We ran HISS on In7P2As5 (R3m) and found that its calculated energy gap is 1.0 eV.

When thortveitite-type Sc2Ge2O7 (C2/m) (+1.5% biaxial strain in the (100) plane) is calculated with DFT-r2SCAN, the cell parameter a is 6.482 Å, the lattice constant b is 8.831 Å, the unit cell dimension c is 4.995 Å, the density ρ is 4.142 g/cm^3, the average nearest-neighbour interatomic distance is 1.810 Å and the distance from scandium to the closest atom in its first coordination shell is 2.074 Å.